Computed values

Crystal; Case; Functional; Remark; O 1s XPS binding energy shift (initial-state approximation) referenced to the mean of all O sites in the defect-free film [eV]; O 1s binding energy shift in the initial-state approximation, relative to the same atom without the defect [eV]
low-density amorphous InGaZnO₄ (5.24 g/cm³); "O atom (bonded to 2 In and 2 Zn; 3.39 Å from the defect) at interstitial H (charge -1; as a hydroxyl; nearest metals Zn at 2.5 Å, In at 2.7 Å, In at 2.9 Å, Zn at 3.0 Å and In at 3.4 Å)"; r²SCAN; "not checked against measurements; a learned potential made the glass; the structure isn't a minimum in HSE06; it may ionize in a larger cell; metals trap two of the electrons, and in HSE06 such forms are almost never as stable as charge +1; without the cell's charged background, about 0.2 eV higher per unit of positive charge; with the core hole its sign may differ"; -0.78; -0.88